Simulation summary

| Crystal | Space group | Case | Theory | Remark | Result | measured |
|---|---|---|---|---|---|---|
| NiCaGeH | P4/nmm, No. 129 | +1% biaxial strain in the (100) plane, other dimensions held | r²SCAN | - | mean density of states in a window of roughly ±0.2 eV centred on E_F 0.331 states/eV per atom | - |
| PdFe₂ | P-6m2, No. 187 | - | GGA-PBE | - | mean density of states in a window of roughly ±0.2 eV centred on E_F 1.059 states/eV per atom; spin polarization near E_F -71.99 %; largest on-site spin moment 2.916 μ_B | - |
| rock-salt HfC | Fm-3m | - | GGA-PBEsol | - | mean density of states in a window of roughly ±0.2 eV centred on E_F 0.144 states/eV per atom; Voigt–Reuss–Hill shear modulus 192.5 GPa; Young's modulus (Voigt–Reuss–Hill average) 461.6 GPa; single-crystal elastic constant C11 554.6 GPa; single-crystal elastic constant C12 106.3 GPa; single-crystal elastic constant C44 173.8 GPa | shear modulus = 195 GPa (B1 NaCl, 298 K), Young's modulus = 460 GPa, C11 = 500 GPa (B1 NaCl, 298 K), C12 = 114 GPa (B1 NaCl, 298 K), C44 = 180 GPa (B1 NaCl, 298 K) |
| Hg₂CuZr | F-43m, No. 216 | +3% biaxial strain in the (001) plane | GGA-PBE | - | mean density of states in a window of roughly ±0.2 eV centred on E_F 0.442 states/eV per atom; mean Fermi velocity ⟨v_F⟩ 5.211 10⁵ m/s; E(ε) − E(0) 5.112 meV per atom; mean in-plane stress σ_∥ (positive = tensile) 1.737 GPa | - |
| ZrWS2 | Pmm2 | - | GGA-PBEsol | - | mean density of states in a window of roughly ±0.2 eV centred on E_F 0.548 states/eV per atom; mean Fermi velocity ⟨v_F⟩ 4.643 10⁵ m/s | - |
| rock salt titanium mononitride | Fm-3m, No. 225 | +3% biaxial strain in the (110) plane | LAK | - | mean density of states in a window of roughly ±0.2 eV centred on E_F 0.452 states/eV per atom; mean Fermi velocity ⟨v_F⟩ 6.653 10⁵ m/s; E(ε) − E(0) 32.66 meV per atom; mean in-plane stress σ_∥ (positive = tensile) 16.24 GPa | - |
| simple cubic antimony | - | - | PBE+SOC | - | mean density of states in a window of roughly ±0.2 eV centred on E_F 0.499 states/eV per atom; mean Fermi velocity ⟨v_F⟩ 15.24 10⁵ m/s | - |
| AlCu₃Ag₄ | Pmm2, No. 25 | +3% biaxial strain in the (100) plane, other dimensions held | DFT-LDA | - | mean density of states in a window of roughly ±0.2 eV centred on E_F 0.295 states/eV per atom; E(ε) − E(0) 22.83 meV per atom; mean in-plane stress σ_∥ (positive = tensile) 7.950 GPa | - |
| Nb₂TaPbO₆ | Amm2, No. 38 | - | RPBE | doubtful | mean density of states in a window of roughly ±0.2 eV centred on E_F 0.319 states/eV per atom | - |
| W₂HfCN₂ | P3m1, No. 156 | at 12 GPa | revTPSS | - | mean density of states in a window of roughly ±0.2 eV centred on E_F 0.405 states/eV per atom | - |
| TiBiLaScO₆ | R3, No. 146 | - | GGA-PBEsol | - | mean density of states in a window of roughly ±0.2 eV centred on E_F 0.308 states/eV per atom | - |
| SnGeCO | P3m1 | - | GGA-PBE | doubtful | mean density of states in a window of roughly ±0.2 eV centred on E_F 0.081 states/eV per atom | - |